Simulation summary

According to LDA, AlBSb2 in R3m has a formation enthalpy of 0.3 eV/atom.

According to PBEsol, CuAg6Sn2 in P-62m (remark: doubtful: the k-mesh, or the interpolation on it, may be too coarse) has a density of states within about 0.2 eV of the Fermi energy of 0.246 states/eV per atom.

According to PET-OMat-S (machine-learned potential), Ni9GeSb2 in P4/mmm (remark: without LO-TO splitting) has a highest Γ-point phonon frequency of 267 1/cm.

At the r²SCAN level, Sr5N2Se2 in C2/m (-3% biaxial strain in the (001) plane) shows a hole effective mass (harmonic mean over directions) of 1.827 mₑ, an energy relative to the unstrained structure of 15.89 meV per atom and an average in-plane normal stress (+ tensile, − compressive) of -3.179 GPa.